{"formula": "Ru(0001) at full monolayer H* coverage on fcc sites", "case": "methoxo(methyl)bis(methylcyclopentadienyl)hafnium adsorbed, 1.01 nm² cell", "xc": "r2SCAN+rVV10", "remark": "crowded by its periodic images", "closest H···Ru contact, H of the molecule to Ru of the surface [Å]": 2.79, "net Bader charge on the adsorbed molecule [e]": 0.00}